| Crystal | Space group | Case | Theory | Remark | Electron effective mass [m_e] | observed |
|---|---|---|---|---|---|---|
| Cd3PbS3Se | Amm2 | - | TASK | - | 0.27 | - |
| Li₇NbO₆ | R3 | +2% biaxial (112̄0) strain at constant perpendicular cell length | LDA | doubtful | 2.54 | - |
| KCdCO₃H | P6̄m2 | in the KCdCO₃F lattice | PBEsol | - | 0.33 | - |
| C4O2Te4 | P21/c | - | rVV10 | doubtful | 1.76 | - |
| H₄Si | C2/c | at 2 GPa | r2SCAN+D3(BJ) | - | 0.56 | - |
| Cs₂F₆Sn | Fm3̄m | - | PBEsol | - | 0.70 | - |
| Br₂IRb | R3̄m | +2.4% uniaxial deformation along [0001], cell otherwise fixed | LDA | - | 0.68 | - |
| 4H-CSi | - | +2.4% shear deformation between [11̄00] and [0001] | GLLB-SC | doubtful | 0.36 | unstrained CSi (4H, P63mc): electron mass = 0.36 m_e (300 K) |